zircon-type HfO4Si, H interstitial adjacent to a Si-on-Hf antisite (H(i)–Si(Hf)), in its lowest form at each charge by HSE06 (remark: not checked against measurements) → transition level above the valence band top at a hydrostatic volume change of -1.5% (+1/-1) 4.091 eV, transition level above the valence band top at a hydrostatic volume change of +1.5% (+1/-1) 3.783 eV, transition level above the valence band top at -2% biaxial strain in the (001) plane (+1/-1) 4.412 eV, transition level above the valence band top at +2% biaxial strain in the (001) plane (+1/-1) 3.448 eV, transition level above the valence band top at -1% strain under uniaxial stress along [100] in the most favourable orientation (+1/-1) 4.071 eV, transition level above the valence band top at +1% strain under uniaxial stress along [100] in the most favourable orientation (+1/-1) 3.854 eV
reactant complex of the gas-phase ligand exchange WO2Cl2 + Al(N(CH3)2)3 → WO2(N(CH3)2)Cl + Al(N(CH3)2)2Cl, singlet by PBE0-D3(BJ)//ωB97X-D3(BJ) (remark: not checked against measurements) → enthalpy at 298 K relative to the separated reactants -164.1 kJ/mol
Fe_3/1T-PtSe2 (monolayer), unreacted with the surface by PBEsol (remark: the same calculation in r2SCAN+rVV10 missed its lab check; rests on an intact structure that is metastable against reacting with the surface) → energy of the heaped or upright form less the flat-lying form 0.49 eV
a-SiO2 surface at a coverage of 4.1 OH/nm², band of the O-H stretch of hydrogen-bonded OH bonded to Si (one mode per cell) at the reacting site before the step O-H* + O-Hf(OMe)3* → (O)2Hf(OMe)2* + MeOH (earlier: Hf(OMe)4 monomer binds at O-H and loses OMe as MeOH), 1.5 nm² cell by r2SCAN+rVV10 (remark: such values missed their lab check in r2SCAN+rVV10; one small patch, and a learned potential made the glass) → harmonic wavenumber 3291 cm-1, harmonic wavenumber with D in place of H 2400 cm-1
baddeleyite (O2Zr), Ni dopant on a Zr site (Ni(Zr)), charge -2, spin 1, about C1 symmetry, nucleus: Zr with 7 O at 1.97 to 2.33 Å, 3.8 Å from the atom with the most spin by PBEsol on HSE06 geometries → net spin on the atom (in its Voronoi cell) 0.007 electrons
cubic Y2O3 in Ia-3, Al on Y's site next to a vacancy of O, charge +2, C1 symmetry by r²SCAN (remark: the structure may be metastable in r2SCAN) → mean distance from Al to 4 O neighbours (for the defect's Al) 1.834 Å, net spin moment 0 μB
gas-phase ion-pair formation e⁻ + IrCp(CO)(thf) → IrCp(thf)⁻ (as loosely held pieces) + CO⁺ + e⁻, thf: tetrahydrofuran by B2GP-PLYP-D3(BJ)//ωB97X-D3(BJ) (remark: not checked against measurements; a ground state's spin is unsure) → thermochemical threshold energy at 0 K 17.03 eV
amorphous phase of In-Ga-Zn-O with 3:2:1 cation stoichiometry, O atom (bonded to 2 In and 1 Ga at 1.85 to 2.12 Å), defect-free, quenched sample 4 by LAK on r2SCAN geometries (remark: such values missed their lab check; a learned potential made the glass) → quadrupole coupling C_Q of ¹⁷O 5.27 MHz
bixbyite In2O3, Ti dopant on an In site adjacent to a C dopant on an O site (Ti(In)–C(O)), charge +2, spin 1/2, on the In site with 6 O at a mean 2.19 Å, about C1 symmetry, nucleus: Ti with 5 O at 1.97 to 2.07 Å and 1 C at 1.99 Å, part of the defect, 1.99 Å from the atom with the most spin by HSE06 → net spin on the atom (in its Voronoi cell) 0.008 electrons, net s spin on the atom (in its PAW sphere) -0.001 electrons, net p spin on the atom (in its PAW sphere) 0.001 electrons
B on Si's site with added H near the interface of pseudomorphic Si0.75Ge0.25 on Si(001), 7.6 Å into the Si0.75Ge0.25 from interface 1 by HSE06 (remark: one site in one model; the passivant doesn't stay bonded at the defect) → net spin moment (charge state -1) 1 μB, largest Hirshfeld spin of one atom, on H (charge state -1) 0.16 μB
hydroxylated α-Al2O3(0001), with 15.3 bridging OH per nm², band of the O-H stretch of weakly hydrogen-bonded OH bonded to two Al (the higher in wavenumber of 2 such; one mode per cell) at the reacting site before the step O-H* + O-SiMe2(NMe2)* → (O)2SiMe2* + HNMe2 (earlier: SiMe2(NMe2)2 binds at O-H and loses NMe2 as HNMe2), 1.4 nm² cell by PBEsol (remark: not checked against measurements) → infrared intensity (per cell, field normal to the surface) 42 km/mol
amorphous Ga-Zn-O with Ga:Zn = 2:1, Ga atom (bonded to 4 O; 2.94 Å from the defect) at an O vacancy holding one H (charge -1; as H on metal; the missing O was bonded to 2 Ga and 1 Zn; nearest metals Ga at 1.4 Å, Zn at 1.8 Å, Ga at 2.2 Å, Ga at 3.1 Å and Ga at 3.2 Å) by r²SCAN (remark: such values missed their lab check; a learned potential made the glass; metals trap two of the electrons) → quadrupole coupling C_Q of ⁷¹Ga -9.2 MHz, field-gradient asymmetry η 0.43
Al3Ru2 in I4/mmm, vacancy-assisted Au migration, on Ru's site, paired with a vacancy of Ru, rich limits set by the pure elements or spontaneous vacancies, ignoring other compounds by optB86b-vdW on r2SCAN geometries (remark: the same calculation in r2SCAN missed its lab check; an upper bound; diffusion in real samples may be far faster) → activation energy of diffusion with equilibrium vacancies (Ru-rich) 5.40 eV, activation energy of diffusion with equilibrium vacancies (Al-rich) 3.73 eV
heavily doped Ge (Fd-3m) with Cd substituting for 0.781% of the host atoms (3.4×10²⁰ cm⁻³), periodic array of neutral dopants, at the undoped r2SCAN lattice, no spin-orbit coupling, conduction band edge taken at L by TASK on r2SCAN geometries (remark: the same calculation in HSE06 missed its lab check; the band edge that is followed isn't the host's outermost in this method) → calculated change in the band gap on doping (between the host-like band edges) -0.178 eV
reaction Ir(CH2CHCHCH2)(Cp)* + H* → Ir(CH2CHCHCH2)* + CpH* on Ir(100) by harmonic transition-state theory on RPBE//rev-vdW-DF2 (remark: the path may rise further; only an estimate, as no saddle converged) → log10 of the forward rate constant in s⁻¹ (200 °C, per site at unit coverages) 5.1, log10 of the forward rate constant in s⁻¹ (300 °C, per site at unit coverages) 6.3, log10 of the forward rate constant in s⁻¹ (400 °C, per site at unit coverages) 7.2, log10 of the backward rate constant in s⁻¹ (300 °C, per site at unit coverages) -17.2
otherwise H-passivated Si(110) surface, reaction AsH2* + H* → AsH* + H2(g) (elimination from an adsorbed fragment; the group's H leaves with the other site's H) at two bonded surface atoms (Ge-AsH2 and Ge-H), 1.25 nm² cell by transition-state theory on RPBE//r2SCAN+rVV10 (remark: not checked against measurements) → log10 of the rate constant of crossing the barrier in s⁻¹ (400 °C) 2.3, log10 of the rate constant of crossing the barrier in s⁻¹ (600 °C) 5.0, log10 of the rate constant of crossing the barrier in s⁻¹ (800 °C) 6.7, log10 of the rate constant of crossing the barrier in s⁻¹ (1000 °C) 7.9
gas-phase protolysis SiH(CH3)3 + CH3C(O)OH → Si(CH3)3(OC(CH3)(O)) + H2 by ωB97X-D3(BJ) → Si-O distance (new bond in the first product) 1.71 Å, Si-O Mayer bond order (new bond in the first product) 1.00, Hirshfeld charge on the Si in the first product 0.45 e, H-H distance (new bond in the second product) 0.76 Å, H-H Mayer bond order (new bond in the second product) 1.00
oxygen outdiffusion at the palladium (111) surface, the most weakly bound atom of an adsorbed layer of 5.0 O atoms/nm² (3 per cell), with the others left on the surface, from its most stable site up to 2.15 Å deep to that on the surface by r2SCAN+rVV10 on rescaled rev-vdW-DF2 geometries (remark: not checked against measurements) → overall barrier (without zero-point energy) 0.20 eV
Sb2Te3, struck Te lattice atom, tetradymite structure, bonded to 3 Sb, 140-atom cell at 0 K, at r2SCAN+rVV10's lattice, kicked along [0.09 0.91 -1 0.08], 16° from pointing at a bonded neighbour, on a line that passes 0.8 Å from the Sb atom 2.9 Å ahead by r2SCAN molecular dynamics (remark: not checked against measurements) → energy stored in the relaxed damage (after a recoil of 17.2 eV) 1.11 eV
MgO(100) at zero adsorbate coverage, reaction Mg* + 2 HCl(g) + 2 N2H4(g) → Mg vacancy holding 2 H + MgCl2(N2H4)2(g) at a top Mg atom (originally bonded to 5 O), 1.41 nm² cell by RPBE//r2SCAN+rVV10 (remark: not checked against measurements) → overall reaction energy per atom removed -1.16 eV
Al(N(CH3)2)2(dmap) adsorbed on Al/Cu-terminated η2-CuAl(001) (axes b < c < a), dmap: 1-dimethylamino-2-propoxide by detailed balance with unit sticking on r2SCAN+rVV10//rev-vdW-DF2 (remark: the same calculation in rev-vdW-DF2 missed its lab check on binding energies) → log10 of the desorption rate constant in s⁻¹ (200 °C) -16.7, log10 of the desorption rate constant in s⁻¹ (300 °C) -9.9, log10 of the desorption rate constant in s⁻¹ (400 °C) -5.3
non-crystalline Ga2O3, O atom (bonded to 3 Ga at 1.84 to 1.93 Å) (the lower in coupling of 2 such), defect-free, quenched sample 7 by LAK on r2SCAN geometries (remark: such values missed their lab check; a learned potential made the glass) → quadrupole coupling C_Q of ¹⁷O 5.07 MHz
a-InGaZnO4 surface at a coverage of 6.9 OH/nm², band of the umbrella of SiH3 bonded to O (mixed with the antisymmetric deformation of SiH3 bonded to O; one mode per cell) at the reacting site after the step O-H* + SiH3(NiPr2) → O-SiH3* + HNiPr2, 1.2 nm² cell by r2SCAN+rVV10 (remark: one small patch, and a learned potential made the glass; the product may have lower forms) → share of the named motion in the band 74 %
a free-standing (01-11) film of 6 cation layers cut from hexagonal (P-3m1) La2O3, indexed on a 3.9 × 3.9 × 6.1 Å cell, 2×1 cell, with 8 H2O taken up on each face per 55 Å² cell by r2SCAN+rVV10 (remark: not checked against measurements) → mean bond length of OH bound to 4 cations (inside the film) 2.65 Å, mean Bader charge of OH bound to 4 cations (inside the film) -0.80 e